DFT results

Crystal & Symmetry & Functional & Result \\
\hline
monoclinic cesium sodium ruthenium chloride CsNaRuCl6 & C2 & r2SCAN+rVV10 & average Bader volume of Cs 39.0 Å^3; average Bader volume of Na 9.1 Å^3; average Bader volume of Ru 12.5 Å^3; average Bader volume of Cl 32.3 Å^3 \\
monoclinic Ba2S2Se2Si & P21/m & r2SCAN+rVV10 & 44 component of the elastic stiffness tensor in Voigt notation 20.5 GPa; 55 component of the elastic stiffness tensor in Voigt notation 21.9 GPa; 66 component of the elastic stiffness tensor in Voigt notation 6.8 GPa; 15 component of the elastic stiffness tensor in Voigt notation -16.2 GPa; 25 component of the elastic stiffness tensor in Voigt notation 1.3 GPa; 35 component of the elastic stiffness tensor in Voigt notation 0.5 GPa \\
orthorhombic intermetallic LaInGaSn & Pmmm & r2SCAN & nearest-neighbour In–Sn distance 3.24 Å; nearest-neighbour La–Ga distance 3.24 Å \\
monoclinic C2H6Br2SSe & P21/c & r2SCAN+rVV10 & hole effective mass along [010] 5.0 m_e; mh* along a 7.4 m_e; hole effective mass mh* normal to the (001) plane 12 m_e \\
tetragonal calcium platinum silver silicide Ca2Pt3AgSi4 & P-4m2 & r2SCAN & maximum ρλ over the transport axes 41.1 ×10⁻¹⁶ Ω m² \\
rhombohedral BiPo2Rb & R-3m & r2SCAN+rVV10 & cell volume per atom 40.9 Å³/atom \\
orthorhombic intermetallic Ag13Au3 & Amm2 & r2SCAN & cell volume per atom 17.3 Å³/atom \\
cubic potassium sodium cadmium fluoride KNa3Cd4F12 & Im-3 & r2SCAN & average Bader volume of K 18.9 Å^3; average Bader volume of Na 9.2 Å^3; average Bader volume of Cd 14.2 Å^3; average Bader volume of F 16.0 Å^3 \\